Computed values

Task: estimate the RPBE on rescaled r2SCAN geometries result for a free-standing (110) slab, 0.63 nm thick, of ruthenium monoaluminide in Pm-3m (thickness: 3 atomic layers, top-side adsorbate: ordered O at 7.9 atoms/nm², temperature: 300 K, transport direction: [001]) (remark: not checked against measurements; functionals differ widely on its moments).
Answer: Sharvin conductance per unit width 9.86 G₀/nm, ballistic Landauer conductance per cross-sectional area G/A 1.19 ×10¹⁵ S/m², area-normalized ballistic conductance relative to bulk 0.961, conductivity normalised by its bulk value at the same constant τ 0.653 and G_bal/G_bal,clean along the same crystal direction 1.18

Q: What does r²SCAN give for an O atom (bonded to 2 In and 1 Zn at 1.95 to 2.13 Å) in a-InGaZnO4 model prepared by cooling at 270 K/ps (quenched, defect-free, sample ID 5) (remark: such values missed their lab check; a learned potential made the glass)?
A: The ¹⁷O NMR quadrupolar coupling parameter C_Q is 5.26 MHz and the quadrupolar asymmetry parameter ηQ is 0.30.